Calculated properties

magnesium aluminium oxide spinel, Al-site Cu, atoms exchanged with reservoirs of the pure elements | rev-vdW-DF2 with HSE06 band edges (remark: not checked against measurements) | formation energy with Fermi level in mid gap 6.91 eV | most stable charge with Fermi level in mid gap -1 e
ion-pair production in the gas phase (e + P(O)H2 → P(O)H⁺ + H⁻ + e) | B2GP-PLYP-D3(BJ)//ωB97X-D3(BJ) (remark: not checked against measurements) | thermochemical threshold energy at 0 K 11.85 eV
gas-phase dissociative electron attachment e⁻ + InMe(vinyl) → InMe⁻ + C2H3 | ωB97M-V//ωB97X-D3(BJ) (remark: not checked against measurements) | thermochemical threshold energy at 0 K 1.35 eV
rutile-structured TiO2 with 2 gallium substituted for titanium and 1 missing oxygen atom per 8 formula units, MoO2-clamped (101) epitaxial film, most stable arrangement identified, space group P1, ideal rutile axis convention, fixed-strain monodomain values at 0 K | PBEsol (remark: the same calculation in r2SCAN+rVV10 missed its lab check; for one orientation of the dopants; r2SCAN+rVV10 missed a lab check of how strain shifts anatase's soft mode; undoped rutile TiO2 comes out much too soft) | polarization induced by 1 MV/cm (normal to the film, in the softer sense) 4.47 μC/cm² | energy density stored at 1 MV/cm (normal to the film, in the softer sense) 2.27 J/cm³
magnesium monoxide, Mg-site Cr, +1 charge state with 3 unpaired e⁻, excluding scattering by free carriers | r2SCAN + T-matrix and Boltzmann transport (remark: this method missed its lab check on dopants that give free carriers; the defect's scattering is probably a little low; leaves out scattering by the defect's spin or reorientation) | threshold defect concentration (lowering the lattice thermal conductivity at 300 K by 10%) 1.1e+20 cm⁻³
Cu2O(100) with 5.6 bridging OH per 100 Å² (model for the native oxide on copper), MoCl5 adsorbed on a full inhibitor layer of butanethiol (bound by BuSH + OH* → C4H9S* + H2O; 5.6 per nm²), less one molecule per cell,, 1.43 nm² surface unit cell | transition-state theory on rev-vdW-DF2//r2SCAN+rVV10 (remark: not checked against measurements; with estimated vibrations) | Arrhenius activation energy of molecular desorption (400 °C) 0.90 eV | log10 of the rate constant of molecular desorption in s⁻¹ (250 °C) 9.4 | log10 of the rate constant of molecular desorption in s⁻¹ (400 °C) 11.4 | log10 of the rate constant of molecular desorption in s⁻¹ (550 °C) 12.6
free pair of neutral gallium and strontium atoms, lowest-energy electronic solution found | scalar-relativistic r2SCAN | highest occupied orbital energy (0.6 Å apart) -3.85 eV | highest occupied orbital energy (0.7 Å apart) -3.11 eV | highest occupied orbital energy (0.8 Å apart) -2.66 eV | highest occupied orbital energy (0.9 Å apart) -2.84 eV | highest occupied orbital energy (1 Å apart) -2.87 eV | highest occupied orbital energy (1.1 Å apart) -2.88 eV
unsupported (101) nanosheet comprising 8 cationic layers of orthorhombic Pca21-Hf0.5Zr0.5O2, [001] polar axis, alternating Hf/Zr cation planes, OH⁻ adsorption on the positive face and H⁺ adsorption on the negative face, 1 of each per 74 Å² (1×2) cell | r2SCAN+rVV10 (remark: not checked against measurements) | effective coordination number in cation layer 1 (counted from the polarization's positive face) 5.2 | effective coordination number in cation layer 2 (counted from the polarization's positive face) 6.4 | effective coordination number in cation layer 3 (counted from the polarization's positive face) 6.7 | effective coordination number in cation layer 4 (counted from the polarization's positive face) 6.7 | effective coordination number in cation layer 5 (counted from the polarization's positive face) 6.6 | effective coordination number in cation layer 6 (counted from the polarization's positive face) 6.7
alpha-quartz SiO2 (P3221), F on O's site next to interstitial F, charge 0, C1 symmetry, local vibrational mode: the highest of 2, mainly a stretch of Si-F, in a phonon gap | PBEsol at r2SCAN's lattice (remark: its lab check passed, but had no case like this) | harmonic wavenumber 916 cm-1
SiH3F adspecies on the Si termination of tetragonal WSi2(112) | r2SCAN+rVV10//rev-vdW-DF2 (remark: the same calculation in rev-vdW-DF2 missed its lab check) | adsorption energy (negative if bound) -0.29 eV | formation energy (against HF(g), SiH4(g) and H2(g)) -1.45 eV
reaction Zr(CH3)Cp2* → Zr(CH3)(Cp)* + (Cp)* on Si-terminated ZrSi2(021) (axes c < a < b) | harmonic transition-state theory on rev-vdW-DF2 (remark: this method missed its lab check on barriers; DFT didn't follow the whole path; further bonds break past the saddle) | log10 of the forward rate constant in s⁻¹ (200 °C) 6.0 | log10 of the forward rate constant in s⁻¹ (300 °C) 7.3 | log10 of the forward rate constant in s⁻¹ (400 °C) 8.3 | log10 of the backward rate constant in s⁻¹ (300 °C, per site at unit coverages) 4.3
amorphous InGaZnO4 generated with a cooling rate of 270 K/ps, O atom (bonded to 1 In, 1 Ga and 1 Zn; 3.78 Å from the defect) at interstitial H (charge -1; as a hydroxyl; nearest metals In at 2.7 Å, In at 2.8 Å, Ga at 3.2 Å, In at 3.5 Å and Zn at 3.5 Å) | LAK on r2SCAN geometries (remark: such values missed their lab check; a learned potential made the glass; it may ionize in a larger cell; metals trap two of the electrons, and in HSE06 such forms are almost never as stable as charge +1) | quadrupole coupling C_Q of ¹⁷O 4.13 MHz
tetragonal copper dialuminide (I4/mcm, No. 140), Al-site Cr | RPBE + defect scattering theory (remark: not checked against measurements; the functionals differ widely) | residual resistivity in the dilute limit (averaged over directions) 7.50 μΩ cm per at.%
the gas-phase ion-pair formation e⁻ + GeMe3(NCO) → GeMe3⁺ + NCO⁻ + e⁻ | B2GP-PLYP-D3(BJ)//ωB97X-D3(BJ) (remark: not checked against measurements) | thermochemical threshold energy at 0 K 7.35 eV
bare C54 TiSi2(001) surface, reaction Ru(cymene)(chd) → C16H21Ru* + H* (by C-H scission; Ru(cymene)(chd) = (1,3-cyclohexadiene)(p-cymene)ruthenium), 1.57 nm² supercell, gas pressure 10 Pa | transition-state theory on rev-vdW-DF2//r2SCAN+rVV10 (remark: this method missed its lab check on sticking probabilities; a higher saddle may lie on the way; the adsorbed molecule has a nearly broken bond; the slab has a lower form) | Arrhenius activation energy of the reaction from the adsorbed state (250 °C) 0.27 eV | log10 of the rate constant of the reaction from the adsorbed state in s⁻¹ (250 °C) 10.5
gallium mononitride, Ga-site Ni | r2SCAN (remark: this charge state isn't settled) | distance from the Ni atom to its nearest neighbour, N (charge +1) 1.90 Å | displacement of the Ni atom from the lattice site (charge +1) 0.01 Å
wurtzite AlN with Be on 8.33% of the cation sites and Si on 8.33% of the cation sites, stress-free, one quasi-random Al40Be4Si4N48 cell, single domain | r2SCAN+rVV10 (remark: not checked against measurements) | elastic constant C11 412 GPa | elastic constant C12 138 GPa | elastic constant C13 107 GPa | elastic constant C33 378 GPa | elastic constant C44 124 GPa
Σ9 (221)[1-10] symmetric tilt grain boundary in bcc Mo | r2SCAN (remark: not checked against measurements) | work of separation 4.32 J/m²
(0001) surface of fluorinated α-Al2O3, 15.3 F atoms/nm², reaction Al(acnac)2* + F* → Al vacancy + AlF(acnac)2(g) (acnac = 4-iminopent-2-en-2-olate) at a top Al atom (originally bonded to 3 O and 3 F), surface unit cell of 1.37 nm² | RPBE//r2SCAN+rVV10 (remark: not checked against measurements; a state may be metastable; crowded by its periodic images) | desorption energy of the etch product 0.13 eV
B substituting for Si at the metastable form of the coincidence interface of C54 TiSi2(001) with N-terminated wurtzite AlN(000-1), substituting on the most compressed Si site, one solute atom per 0.79 nm², matched at 4:9 surface cells, rotated by 0.1°, AlN strained by 2.5% and 1.9%, with a the shortest axis and c the longest | r2SCAN (remark: not checked against measurements; an idealized interface, with no sites tried inside the AlN; the clean interface may be only metastable) | segregation energy from a substitutional site in bulk TiSi2 (negative if bound) -0.36 eV
the reaction Ru(Me-amd)2* → Ru(Me-amd)* + Me-amd* on Ru(10-11), Me-amd: N,N'-dimethylacetamidinate | optB88-vdW//rev-vdW-DF2 (remark: this method puts whole depositions too far uphill) | reaction energy (each species adsorbed separately) 0.04 eV
CF2 adsorbate on a bare germanium (100) substrate, p(2×2) buckled-dimer surface, undissociated, 0.78 molecules/nm² | r2SCAN+rVV10 | shortest bond from adsorbate C to surface Ge 2.03 Å | largest change in C-F bond length on adsorption 0.046 Å
reaction Rh(acac)3* → Rh(CH3C(O)CHC(CH2)O)(acac)2* + H* on Rh(111) precovered with 0.6 acac per nm², 1.57 nm² cell, acac: acetylacetonate | harmonic transition-state theory on RPBE//rev-vdW-DF2 (remark: may be too fast, as any rise to the separated fragments isn't counted; the reactant is unbound in this method, so this means little) | log10 of the forward rate constant in s⁻¹ (200 °C) 9.3 | log10 of the forward rate constant in s⁻¹ (300 °C) 9.9 | log10 of the forward rate constant in s⁻¹ (400 °C) 10.4
sinoite (disilicon dinitride oxide), Si-site Ti, energetically preferred configuration in each charge state | HSE06 (remark: not checked against measurements) | change in formation energy at a hydrostatic volume change of -1.5% (charge 0) 109 meV | change in formation energy at a hydrostatic volume change of +1.5% (charge 0) -122 meV | change in formation energy at -2% biaxial strain in the (001) plane (charge 0) 226 meV | change in formation energy at +2% biaxial strain in the (001) plane (charge 0) -342 meV | change in formation energy at -1% strain under uniaxial stress along [100] (charge 0) 67 meV | change in formation energy at +1% strain under uniaxial stress along [100] (charge 0) -74 meV